First-principles data

When substitutional Sn on the P site (Sn(P)) (site 1 of 2) in Ca1 P1 (space group No. 189) (1 in 18) is calculated with PBEsol (remark: doubtful), the substitution energy is 2.01 eV.

When Y substituting for Sn in Cu2ZnSnSe4 (space group I-42m) (1 in 4) is calculated with r²SCAN+SOC (remark: doubtful: it includes the strain energy of another functional's geometry), the substitution energy is -2.99 eV.

We ran r²SCAN+rVV10 on substitutional Sc on the Ti site (Sc(Ti)) (14-fold site) in Ni3 Ti5 (space group No. 123) (1 in 20) and found that its substitution energy is 0.32 eV.

When substitutional Se on the O site (Se(O)) (4-fold site) in orthorhombic LaScO3 (1 in 24) is calculated with HSE06, the substitution energy is 4.99 eV.

We ran LDA on Br substituting for Se (next to 3 Mo) in TiMo3Se6Te2 (space group Imm2) (1 in 12) (remark: doubtful: it includes the strain energy of another functional's geometry) and found that its substitution energy is 0.06 eV.

We ran MACE-MPA-0 (machine-learned potential) on substitutional N on the C site (N(C)) in C1 S1 Sc1 Y1 (space group No. 160) (1 in 13) and found that its substitution energy is -2.52 eV.

When substitutional Zn on the Au site (Zn(Au)) (site 4 of 4) in As3 Au5 Ba2 (space group No. 21) (1 in 15) is calculated with PET-OMAD-S (machine-learned potential), the substitution energy is -0.22 eV.

We ran HSE06 on Pt substituting for Cu (next to 10 Co and 2 Cu) in Co3Cu2 (space group Cm) (1 in 12) (remark: doubtful: it includes the strain energy of another functional's geometry) and found that its substitution energy is -1.32 eV.

When Ga substituting for Co in CdCo2F6 (space group P-31m) (1 in 6) is calculated with r2SCAN, the substitution energy is -0.23 eV.

We ran r2SCAN on substitutional Cd on the Pd site (Cd(Pd)) in Pd1 Tl2 (space group No. 140) (1 in 8) and found that its substitution energy is 0.85 eV.

When substitutional I on the Te site (I(Te)) (site 2 of 3) in Pt2 Se5 Te3 Ti2 (space group No. 156) (1 in 9) is calculated with rVV10, the substitution energy is 0.28 eV.

When Sn substituting for Al (site 3 of 4) in Ca3YAl8 (space group P3m1) (1 in 24) is calculated with HSE06 (remark: doubtful: it includes the strain energy of another functional's geometry), the substitution energy is -0.09 eV.